Calculated properties

At the SevenNet-0 (machine-learned potential) level, chalcopyrite zinc germanium diarsenide (No. 122) (+3% isotropic strain within the (100) plane) shows a strain energy Es of 7.181 meV per atom and an average in-plane stress (σxx + σyy)/2 (tensile > 0) of 1.643 GPa. At the r2SCAN+D3(BJ) level, silver tetrachloroaurate (No. 12) (+1.5% uniaxial deformation along [001]) shows a strain energy Es of 0.401 meV per atom and a uniaxial stress (+ tensile, − compressive) of 0.440 GPa. According to MACE-MPA-0 (machine-learned potential), RbSeO2F (No. 11) (-0.8% isotropic strain within the (001) plane) has a strain energy Es of 0.358 meV per atom and an average in-plane stress (σxx + σyy)/2 (tensile > 0) of -0.320 GPa. According to PET-OMat-S (machine-learned potential), iridium (shear strain of +4.5% between the [110] and [001] directions) has a strain energy Es of 23.15 meV per atom and a shear component of the stress tensor of 11.39 GPa. At the MS-B86bl level, Hg2PoTe (No. 123) ([110] axis strained by +3%, remaining dimensions unchanged) (remark: doubtful) shows a strain energy Es of 6.794 meV per atom. According to SevenNet-l3i5 (machine-learned potential), FePt3Ni8 (No. 10) (-3% isotropic strain within the (100) plane) has a strain energy Es of 20.63 meV per atom and an average in-plane stress (σxx + σyy)/2 (tensile > 0) of -9.205 GPa. At the r2SCAN meta-GGA level, stannite-type Cu2ZnSiTe4 (-3% isotropic strain within the (110) plane) shows a strain energy Es of 17.18 meV per atom and an average in-plane stress (σxx + σyy)/2 (tensile > 0) of -3.441 GPa. According to r2SCAN meta-GGA, In5GaP4Sb2 (No. 25) (-1.6% isotropic strain within the (010) plane) has a strain energy Es of 5.480 meV per atom and an average in-plane stress (σxx + σyy)/2 (tensile > 0) of -1.980 GPa. At the r2SCAN+rVV10 level, PbGe3SSe3 (No. 8) ([010] axis strained by -2.25%, remaining dimensions unchanged) shows a strain energy Es of 3.843 meV per atom and a uniaxial stress (+ tensile, − compressive) of -2.334 GPa. At the MACE-MPA-0 (machine-learned potential) level, Ba2TlPCl2 (No. 187) (-0.75% uniaxial deformation along [1-100]) shows a strain energy Es of 0.170 meV per atom and a uniaxial stress (+ tensile, − compressive) of -0.210 GPa. According to MACE-MPA-0 (machine-learned potential), MnPd3Zn4 (No. 123) (+2% isotropic strain within the (001) plane) has a strain energy Es of 2.146 meV per atom and an average in-plane stress (σxx + σyy)/2 (tensile > 0) of 1.373 GPa. At the CHGNet 0.3.0 (machine-learned potential) level, Fe5Co2Pt (R3m) (+1.5% biaxial strain in the (0001) plane) shows a strain energy Es of 4.035 meV per atom and an average in-plane stress (σxx + σyy)/2 (tensile > 0) of 3.490 GPa. At the PET-OMat-S (machine-learned potential) level, Y2Zr2Rh3 (No. 166) (-0.5% isotropic strain within the (0001) plane) shows a strain energy Es of 0.477 meV per atom and an average in-plane stress (σxx + σyy)/2 (tensile > 0) of -0.712 GPa. According to EAM (force field), AuCu (No. 221) (-1.2% isotropic strain within the (001) plane) has a strain energy Es of -0.010 meV per atom and an average in-plane stress (σxx + σyy)/2 (tensile > 0) of 0.099 GPa. At the SevenNet-l3i5 (machine-learned potential) level, Co4PdCu (No. 174) (-0.8% uniaxial deformation along [11-20]) shows a strain energy Es of 0.362 meV per atom and a uniaxial stress (+ tensile, − compressive) of -1.206 GPa. At the rev-vdW-DF2 level, ordered MoTe1.75Se0.25 (No. 8) (-2.4% isotropic strain within the (100) plane) shows a strain energy Es of 14.96 meV per atom and an average in-plane stress (σxx + σyy)/2 (tensile > 0) of -4.101 GPa. According to MEAM (force field), L12 VPd3 (+1% (001) biaxial strain, out-of-plane dimension fixed) has a strain energy Es of 4.067 meV per atom and an average in-plane stress (σxx + σyy)/2 (tensile > 0) of 4.373 GPa. At the PET-OMat-S (machine-learned potential) level, PdCoNiAuIn6 (No. 6) (-1.5% isotropic strain within the (001) plane) shows a strain energy Es of 3.861 meV per atom and an average in-plane stress (σxx + σyy)/2 (tensile > 0) of -2.128 GPa. According to SevenNet-0 (machine-learned potential), Ba2TiSnS6 (P4mm) (-2.4% biaxial strain in the (001) plane, other dimensions held) (remark: doubtful: it relaxed to a cell whose proportions differ from the given one's by over 8%) has a strain energy Es of 11.72 meV per atom and an average in-plane stress (σxx + σyy)/2 (tensile > 0) of -3.111 GPa. According to PET-MAD-S 1.6 (machine-learned potential), In2TiF6 (No. 164) (+1.6% uniaxial deformation along [1-100]) has a strain energy Es of 0.303 meV per atom and a uniaxial stress (+ tensile, − compressive) of 0.284 GPa. According to MACE-MPA-0 (machine-learned potential), Ba2CdAs2 (No. 72) (shear strain of +4.5% between the [001] and [010] directions) has a strain energy Es of 2.528 meV per atom and a shear component of the stress tensor of 0.539 GPa. According to r2SCAN meta-GGA, AgHgSI (Pmma) (+2.4% biaxial strain in the (001) plane, other dimensions held) has a strain energy Es of 6.214 meV per atom and an average in-plane stress (σxx + σyy)/2 (tensile > 0) of 1.351 GPa. At the HSE06 hybrid DFT level, TlFeSe2 (No. 12) (-3% uniaxial deformation along [010]) (remark: not the ground state; doubtful) shows a strain energy Es of 5.806 meV per atom and a uniaxial stress (+ tensile, − compressive) of -2.361 GPa. At the rigid-ion Morse (force field) level, rutile germanium(IV) oxide (No. 136) (-0.5% uniaxial deformation along [100]) shows a strain energy Es of 0.247 meV per atom and a uniaxial stress (+ tensile, − compressive) of -1.697 GPa.